Computed values

crystal  symmetry  system  functional  result  expt.
Heusler MgNi2In  Fm-3m  -  LAK  density of states within about 0.2 eV of the Fermi energy 0.650 states/eV per atom; mean magnitude of the group velocity on the Fermi surface 5.221 10⁵ m/s  -
Al₂CuGaLa  #44  lattice parameters set to LaPdGaAl₂ values  r2SCAN  density of states within about 0.2 eV of the Fermi energy 0.282 states/eV per atom; intraband plasma frequency ωp (isotropic average) 4.393 eV; ⟨ρλ⟩ (orientational average) 18.98 10⁻¹⁶ Ω m²  -
CHf₃N  #160  -  HSE06  density of states within about 0.2 eV of the Fermi energy 0.410 states/eV per atom  -
L12 Fe₃Ga  -  shear strain of +1.5% between the [001] and [110] directions  PBEsol  density of states within about 0.2 eV of the Fermi energy 0.563 states/eV per atom; mean magnitude of the group velocity on the Fermi surface 2.604 10⁵ m/s; degree of spin polarisation around EF -0.73 %; largest atomic spin magnetic moment 2.342 μB; elastic strain energy 1.108 meV atom⁻¹; tangential stress 2.034 GPa  unstrained Fe3Ga (Fm-3m): ordered moment = 1.5 μB (for Fe, 298 K, site A)
ScSi₂  #63  -  LDA+SOC  density of states within about 0.2 eV of the Fermi energy 0.395 states/eV per atom  -
Pb2Si5C  Cmm2  -  TASK  density of states within about 0.2 eV of the Fermi energy 0.243 states/eV per atom  -
TaNb3AsN3  Pmm2  -  LDA  density of states within about 0.2 eV of the Fermi energy 0.455 states/eV per atom  -
Ge₃Y  #63  uniaxial [010] strain of +2%, laterally clamped  v2-sregTM  density of states within about 0.2 eV of the Fermi energy 0.302 states/eV per atom  -